We ran DFT (r2SCAN) on BiBa₄AsO (#107) and found that its calculated bandgap is 0.93 eV.